We ran r2SCAN on EuAm3V4O16 [P-4m2] and found that its Am 5f electron count per atom (filled states) is 6.1, its Am 5f-band center vs. EF (occupied states) is -0.92 eV, its V 3d electron count per atom (filled states) is 2.9, its V 3d-band center vs. EF (occupied states) is -4.97 eV, its O 2p electron count per atom (filled states) is 4.7 and its O 2p-band center vs. EF (occupied states) is -3.97 eV.